Calculated properties

Q: What does r²SCAN give for Au on In's site in wurtzite InN (P63mc)?
A: The Bader charge of the Au atom (defect charge +2) is 0.47 e and the Bader charge of the Au atom (defect charge +1) is 0.70 e.

Task: estimate the r²SCAN result for Al-site Au in ordered Ga0.125Al0.875N (Cm, #8) (ordered alloy, Wyckoff position 2a, coordinated by 4 N at an average distance of 1.90 Å).
Answer: Bader charge of the Au atom (defect charge +2) 0.80 e, Bader charge of the Au atom (defect charge +1) 0.67 e, Bader charge of the Au atom (defect charge 0) 0.52 e, Bader charge of the Au atom (defect charge -1) 0.32 e and Bader charge of the Au atom (defect charge -2) 0.02 e